DFT results

r2SCAN gives intermetallic TiCo2Zn (No. 225) a bulk modulus K of 147 GPa. r2SCAN gives Hf2BSb (No. 194) a ħω_p (intraband, unscreened) of 4.68 eV, a lowest plasmon frequency of 18.36 eV, a −ε1/ε2 at 633 nm of 0.16, an opaque-surface solar absorptance α_sol of 45 %, a daylight transmittance of a 10 nm film of 29 % and a spectral width of the hyperbolic regime of 0.00 eV. r2SCAN predicts that intermetallic Nb12ZnSn3 (No. 47) has a ρλ product along the least favorable axis of 13.0 ×10⁻¹⁶ Ω m². r2SCAN gives intermetallic HfNi4Pd (No. 216) an abs. cross section per particle volume (small sphere in water, 400–700 nm) of 17 μm²/μm³ and an abs. cross section per particle volume (small sphere in water, 700–1350 nm) of 3.4 μm²/μm³. r2SCAN+rVV10 gives barium rhodium bismuth nitride (Ba2RhBiN) (No. 123) a 6p-projected electron count per Bi site in the occupied bands of 4.3, a normalized first moment of the occupied Bi 6p projected density of states about EF of -1.55 eV, a 2p-projected electron count per N site in the occupied bands of 4.1 and a normalized first moment of the occupied N 2p projected density of states about EF of -3.88 eV. r2SCAN+U gives Rb4Cu3HgF12 (Im-3m) a magnitude of the spin contribution to the copper magnetic moment in the presence of SOC of 0.81 μB and a total spin moment M_spin with spin–orbit coupling (SOC) of 1.00 μB per formula unit. r2SCAN predicts that Pd6ZnSb (P4/mmm) has an imaginary part of the interband dielectric function at 0.5 eV of 40, an imaginary part of the interband dielectric function at 0.75 eV of 44, an imaginary part of the interband dielectric function at 1 eV of 50, an imaginary part of the interband dielectric function at 1.25 eV of 47, an imaginary part of the interband dielectric function at 1.5 eV of 39 and an imaginary part of the interband dielectric function at 2 eV of 26. r2SCAN+SOC predicts that sodium lithium rhenium oxide (NaLi4ReO6) (No. 12) has a VB spin splitting of 0.00 meV, a coefficient α of the SOC-induced valence-band spin splitting of 0.00 eV Å, a SOC-induced conduction-band spin splitting of 0.00 meV and a coefficient α of the linear-in-k spin splitting in the conduction band of 0.00 eV Å.